Calculated properties

Compound	Space group	Method	N(E) within ~0.4 eV of EF [states/eV per atom]
NaYPd10	P6/mmm	DFT-PBE	0.815